According to HISS, ZrTi2CuIn2 (space group I4/mmm) has a volume per atom of 18.4 Å3/atom.
At the r2SCAN+D3(BJ) level, ordered In$_{0.5}$Ga$_{0.5}$Se (space group P3m1) (external pressure of 1.5 GPa) shows a volume per atom of 25.7 Å3/atom.
At the PET-MAD-S 1.6 (machine-learned potential) level, MgCdSi2As4 (space group I-4) (+2.4% uniaxial strain along [110]) shows a volume per atom of 23.9 Å3/atom.
At the TM level, LaIrZn (space group P-6m2) shows a volume per atom of 21.4 Å3/atom.
According to DFT (PBEsol), CaMgHfZrN$_{4}$ (space group P2/m) has a volume per atom of 12.1 Å3/atom.
According to WC, Li$_{2}$MgGeSe$_{2}$S$_{2}$ (space group C2) has a volume per atom of 22.5 Å3/atom.
According to DFT (PBEsol), Ge4AsP3 (space group I4mm) has a volume per atom of 18.1 Å3/atom.
According to HSE06 hybrid DFT, cubic double perovskite Ba$_{2}$ScTaO$_{6}$ has a volume per atom of 13.9 Å3/atom.
At the DFT (PBEsol) level, CdHg2ZnS4 (space group Cm) (-0.5% uniaxial strain along [100]) shows a volume per atom of 23.5 Å3/atom.
At the DFT (PBEsol) level, Nb4InGaC2 (space group P-6m2) shows a volume per atom of 14.8 Å3/atom.
According to DFT (PBEsol), LaLiBi2 (space group P4/nmm) has a volume per atom of 27.2 Å3/atom.
According to CHGNet 0.3.0 (machine-learned potential), MgFeF6 (space group R-3) has a volume per atom of 13.6 Å3/atom.